Simulation summary

- Rb2ZrBr6 (Fm-3m, #225): r2SCAN+rVV10, averaged at 300 K mean hole mass 1.48 mₑ
- ScSbO4 (P2/c, #13): HSE06 calculated band gap 4.9 eV
- CuS (cupric sulfide) (R-3m, #166): GGA-PBEsol density 4.77 g/cm³, states at Fermi level 0.56 per eV per atom [lab value: CuS (covellite, P63/mmc): density 4.67 g/cm³]
- NaNbS2 (P63/mmc, #194): r2SCAN, of the electrons alone, at long wavelengths birefringence 1.359
- ThBeSiC2 (P3m1, #156), wavelength: 633, thickness: 10: r²SCAN least plasma energy over polarisations 1.47 eV, reflectance at 633 nm 37 %, plasmonic quality −ε1/ε2 at 633 nm 0.00, lightness L* 70, redness a* -5, yellowness b* -7
- Fe2BeSi (I4/mmm, #139): r²SCAN volume 10 Å³ per atom
- SrMg3Tl (P4/nmm, #129), wavelength: 300, thickness: 10: PBEsol, for the best-conducting or the mean polarisation energy of the lowest plasmon for the best-conducting or the mean polarisation 9.84 eV
- Y2Os2I (P-6m2, #187): r2SCAN+rVV10 (remark: the magnetic order is undecided) largest atomic moment 0.03 μB, magnetisation 0.02 T, size of the spin polarisation at Fermi level 8 %, lead of parallel spins over the best other order 0.0 meV per magnetic atom